{"compound": "AlGa7As8", "space_group": "F-43m, No. 216", "system": "B interstitial, chemically ordered alloy", "method": "DFT-HSE06", "closest boron–gallium distance, charge state +1 [angstrom]": 1.96, "closest boron–arsenic distance, charge state -1 [angstrom]": 1.93}